Simulation summary

| crystal | system | theory | remark | ΔE_B(Hf 4f7/2) relative to the substrate line [eV] |
|---|---|---|---|---|
| bare (001) surface of monoclinic HfO2 | surface Hf atom (bonded to 6 O, and to Cl of the adsorbate; 1.1 Å below the adsorbate-free surface's top heavy atom) beside intact adsorbed ZrCl4, surface concentration Γ = 0.95 nm⁻² | HSE06 ΔSCF on r2SCAN+rVV10 geometries | its lab check passed, but had no case like this; the surface is metastable, as it has a lower form; partly dissociated, with a bond stretched by over 18%; a bond of the surface opens; less sure for a transition metal in a compound | 0.17 |